Calculations on K_Ba in Ba2BiInSe5 (barium bismuth indium selenide) [Cmc21] (Wyckoff site 4a, x = 0, y = 0.13, z = 0.37) with HSE yield a charge-state transition level (+/-) referenced to the VBM of 0.20 eV and a charge-state transition level (+/-) under the CBM of 1.58 eV.